First-principles data

[SG4] ordered AgSn0.5Si1.5As3 (P1) (remark: doubtful: it includes the strain energy of another functional's geometry): mixing enthalpy with respect to Cc AgSn2As3 and Cc AgSi2As3 = 8.748 meV atom⁻¹
[PBEsol] V2Pd2C (R-3m): electronic DOS in a window of about ±0.2 eV centered on the Fermi energy = 1.003 states/eV per atom, polycrystalline shear modulus in the Voigt-Reuss-Hill approximation = 83.13 GPa, VRH Young's modulus = 220.9 GPa, elastic stiffness constant C11 = 325.2 GPa, elastic stiffness constant C12 = 153.3 GPa, elastic stiffness constant C13 = 149.9 GPa